Simulation summary

Task: estimate the DFT-r2SCAN result for orthorhombic La<sub>4</sub>PtN<sub>2</sub> (Cmcm).
Answer: average partial charge on lanthanum by Bader partitioning 1.41 e, average partial charge on platinum by Bader partitioning -2.01 e and average partial charge on nitrogen by Bader partitioning -1.81 e

Task: estimate the r2SCAN+U result for Ni2SbO3 (P-1).
Answer: elastic modulus c<sub>11</sub> 167 GPa, elastic modulus c<sub>12</sub> 76.1 GPa, elastic modulus c<sub>13</sub> 50.3 GPa, elastic modulus c<sub>22</sub> 204 GPa, elastic modulus c<sub>23</sub> 68.0 GPa and elastic modulus c<sub>33</sub> 182 GPa

Task: estimate the DFT-r2SCAN result for orthorhombic Mg<sub>6</sub>InGa<sub>2</sub> (Immm).
Answer: formation energy from the elements -0.11 eV atom⁻¹

Task: estimate the DFT-r2SCAN result for monoclinic Y<sub>6</sub>RhP<sub>2</sub>Se<sub>3</sub> (C2/m).
Answer: ε″ (interband, 3 eV) 7.3 and ε″ (interband, 5 eV) 8.5